DFT results

HSE06 on r2SCAN+rVV10 geometries run on thulium-doped Hf0.5Zr0.5O2 in the polar Pca2_1 phase, Tm on 6.25% of cation sites with compensating V_O on 1.56% of O sites, stress-free, single Hf15Zr15Tm2O63 special quasirandom structure, collective polarization reversal through the nonpolar tetragonal intermediate (remark: 4f levels left out) finished: calculated E_gap (at the transition state) = 5.34 eV
DD-PBE0 on r2SCAN+rVV10 geometries run on perovskite-phase SrHfO3 with Cd occupying 1 of the Sr sites in 8 formula units, fully optimized at 0 GPa, P-4m2 space group (remark: not checked against measurements) finished: calculated E_gap = 6.16 eV
r2SCAN+rVV10 run on rs-Al0.67Sc0.33N with 4.17 cation% Zn and 4.17 cation% Si, stress-free, Al28Sc16Si2Zn2N48 SQS supercell, one configuration (remark: the same calculation in HSE06 missed its lab check) finished: calculated E_gap (counting any defect levels) = 1.66 eV
HSE06 on r2SCAN+rVV10 geometries run on Ca-doped Pbcn Hf0.75Zr0.25O2 (3.12 cat.% Ca) with compensating O vacancies on 1.56% of O sites, stress-free, Hf23Zr8CaO63 SQS supercell, one configuration (remark: not checked against measurements) finished: calculated E_gap (counting any defect levels) = 5.26 eV
DFT-PBEsol run on ZnO in the layered hexagonal phase constrained to stay flat, with Se replacing 4.17% of the anions, variable-cell relaxation to zero stress, Zn48O46Se2 supercell (remark: the same calculation in HSE06 missed its lab check) finished: calculated E_gap (counting any defect levels) = 0.61 eV
r2SCAN+rVV10 run on TiO2:Gd,Ta (rutile, 1 Gd_Ti + 1 Ta_Ti in 16 f.u.), space group Cm, lowest-energy configuration sampled, fully relaxed at zero pressure (remark: not checked against measurements; the rutile cell can't hold a distortion that may lower it; 4f levels left out) finished: calculated E_gap = 2.21 eV
HSE06 on r2SCAN+rVV10 geometries run on rutile-type TiO2 with 1 Sc and 1 V substituted on the Ti sublattice per 16-formula-unit cell, space group Cm, lowest-energy configuration sampled, fully relaxed at zero pressure (remark: not checked against measurements) finished: calculated E_gap = 3.09 eV
DFT-PBEsol run on polar orthorhombic (Pca21) HfO2 with S on 3.12% of the anion sites, variable-cell relaxation to zero stress, Hf32O62S2 supercell (remark: not checked against measurements) finished: calculated E_gap (counting any defect levels) = 2.83 eV
r2SCAN+rVV10 run on rs-GaN with 12.5 cation% Li and 25 cation% Hf, stress-free, Ga30Hf12Li6N48 SQS supercell, one configuration (remark: the same calculation in HSE06 missed its lab check) finished: calculated E_gap (counting any defect levels) = 2.03 eV
HSE06 on r2SCAN+rVV10 geometries run on wurtzite-structure AlN containing 25 at.% calcium and 25 at.% germanium relative to total cations, stress-free, Al24Ca12Ge12N48 SQS supercell, one configuration (remark: this method missed its lab check) finished: calculated E_gap (counting any defect levels) = 2.42 eV
DD-PBE0 on r2SCAN+rVV10 geometries run on 8-formula-unit rutile TiO2 cell containing 1 Zn in place of Ti and 1 more in interstitial positions, space group P1, fully optimized lattice, most stable atomic arrangement found (remark: not checked against measurements; functionals give different forms of the rutile cell) finished: calculated E_gap = 3.40 eV
DFT-PBEsol run on rock-salt-structured MgO with 2 Zr-for-Mg substitutions and 2 Mg vacancies among 16 formula units, lowest-energy configuration found, relaxed to zero stress, space group C2/m (remark: not checked against measurements) finished: calculated E_gap = 3.88 eV
HSE06 on r2SCAN+rVV10 geometries run on B3-type AlN with cation-site occupancies of 8.33% Sr and 8.33% Ti, stress-free, Al40Sr4Ti4N48 SQS supercell, one configuration (remark: this method missed its lab check) finished: calculated E_gap (counting any defect levels) = 2.75 eV
DFT (r2SCAN) run on polar orthorhombic (Pca21) HfO2 with Sr on 6.25% of the cation sites and compensating vacancies on 3.12% of the O sites, clamped to the polar phase's (001) plane at -2% biaxial strain, in its own lowest orientation, one quasi-random Hf30Sr2O62 cell (remark: not checked against measurements) finished: calculated E_gap (counting any defect levels) = 4.19 eV
HSE06 on r2SCAN+rVV10 geometries run on tetragonal (P42/nmc) Hf0.5Zr0.5O2 with Mg on 6.25% of the cation sites and compensating vacancies on 3.12% of the O sites, clamped to the polar phase's (111) plane at -2% biaxial strain, in its own lowest orientation, one quasi-random Hf15Zr15Mg2O62 cell (remark: not checked against measurements; the tetragonal cell is distorted, and is tetragonal only on average) finished: calculated E_gap (counting any defect levels) = 5.73 eV
HSE06 on r2SCAN+rVV10 geometries run on wurtzite-structure GaN containing 25 at.% magnesium and 8.33 at.% molybdenum relative to total cations, zero pressure, single Ga32Mg12Mo4N48 SQS realization, uniform (no nucleation or domain walls) switching through the layered hexagonal structure (remark: an electronic state is unsure; a structure has almost no gap, so the k-mesh may be too coarse) finished: calculated E_gap (at the transition state) = 0.50 eV
DFT (LDA) run on bilayer of H-WSTe (Te-W-S from the bottom) on H-WSTe (S-W-Te from the bottom) in AbA CbC stacking, stacking notation starts at the bottom, capitals mark anions (remark: not checked against measurements) finished: calculated E_gap = 1.15 eV
DD-PBE0 on r2SCAN+rVV10 geometries run on (001) MgO/BeO superlattice in the rock-salt structure, 2 and 1 cation planes in turn, stress-free, space group Cm (remark: not checked against measurements; the rock-salt cell is probably only metastable; functionals give different forms of the rock-salt cell) finished: calculated E_gap = 7.61 eV
HSE06 on r2SCAN+rVV10 geometries run on perovskite SrHfO3 with 1 Mg for Hf and 1 W for Hf in 8 formula units, lowest arrangement found, stress-free, space group P-1 (remark: not checked against measurements) finished: calculated E_gap = 3.57 eV
DFT-PBEsol run on strontium and niobium co-doped o-Hf0.5Zr0.5O2 (Pbcn), dopant contents 6.25% Sr and 12.5% Nb of cation sites, stress-free, Hf13Zr13Nb4Sr2O64 SQS supercell, one configuration (remark: not checked against measurements) finished: calculated E_gap (counting any defect levels) = 3.22 eV
HSE06 on r2SCAN+rVV10 geometries run on polar orthorhombic (Pca21) ZrO2 with La on 3.12% of the cation sites and H on 1.56% of the anion sites, zero external stress, one special quasi-random Zr31LaO63H cell, domain-wall-free switching with interchange of the spacer and polar layers finished: calculated E_gap (at the transition state) = 5.57 eV
DFT (r2SCAN) run on layered hexagonal (held flat) Al0.75Sc0.25N with Ti on 8.33% of the cation sites and C on 8.33% of the anion sites, stress-free, one quasi-random Al32Sc12Ti4C4N44 cell (remark: the same calculation in HSE06 missed its lab check) finished: calculated E_gap (counting any defect levels) = 1.36 eV
DFT-PBEsol run on layered hexagonal phase of Al0.75Sc0.25N containing magnesium at 8.33% and titanium at 8.33% of the cation sites, constrained to stay flat, stress-free, Al28Sc12Ti4Mg4N48 SQS supercell, one configuration (remark: the same calculation in HSE06 missed its lab check) finished: calculated E_gap (counting any defect levels) = 1.02 eV
DFT (r2SCAN) run on rs-AlN with 8.33 cation% Mg and 8.33 cation% Sn, stress-free, Al40Mg4Sn4N48 SQS supercell, one configuration (remark: the same calculation in HSE06 missed its lab check) finished: calculated E_gap (counting any defect levels) = 3.97 eV
r2SCAN+rVV10 run on zinc blende ZnS with Mg on 4.17% of the cation sites, stress-free, one quasi-random Zn46Mg2S48 cell (remark: the same calculation in HSE06 missed its lab check) finished: calculated E_gap (counting any defect levels) = 2.75 eV
HSE06 on r2SCAN+rVV10 geometries run on NbOI2-type monolayer NbOI2, subjected to +4% biaxial strain, after structural optimization of a polar input geometry (remark: not checked against measurements) finished: calculated E_gap = 2.05 eV
HSE06 on r2SCAN+rVV10 geometries run on scandium-doped Hf0.25Zr0.75O2 in the polar Pca2_1 phase, Sc on 6.25% of cation sites with compensating V_O on 1.56% of O sites, stress-free, Zr23Hf7Sc2O63 SQS supercell, one configuration (remark: not checked against measurements) finished: calculated E_gap (counting any defect levels) = 5.01 eV
DFT (LDA) run on monoclinic HfO2 (P21/c) alloyed with Sn at 6.25% of the metal sites, epitaxially strained to the (001) plane of the polar phase at 0% biaxial strain, in its own lowest-energy orientation, single Hf30Sn2O64 SQS (remark: not checked against measurements) finished: calculated E_gap (counting any defect levels) = 3.73 eV
optB86b-vdW run on bilayer of boron phosphide on MoSSe (S-Mo-Se from the bottom) in AbA Ba stacking, atomic planes listed from the bottom, A/B/C for anions, layers strained to share one in-plane unit cell (remark: not checked against measurements) finished: calculated E_gap = 0.96 eV
HSE06 on r2SCAN+rVV10 geometries run on Pca2₁ ZrO2 with 6.25% Sn on the cation sites, (001) layer under equibiaxial strain of -2%, one Zr30Sn2O64 special quasi-random cell, domain-wall-free switching with interchange of spacer and polar sublayers finished: calculated E_gap (at the transition state) = 5.47 eV
hybrid DFT (HSE06) run on terbium-doped HfO2, monoclinic P21/c polymorph, 18.8% cation-site substitution, 4.69% of O sites vacant as compensation, stress-free, Hf26Tb6O61 SQS supercell, one configuration (remark: not checked against measurements; 4f levels left out) finished: calculated E_gap (counting any defect levels) = 5.41 eV
DD-PBE0 on r2SCAN+rVV10 geometries run on B1 MgO with 4 substitutional Zn on the Mg sublattice per 16-formula-unit supercell, one quasi-random cell, stress-free, space group Fmm2 (remark: not checked against measurements) finished: calculated E_gap = 6.10 eV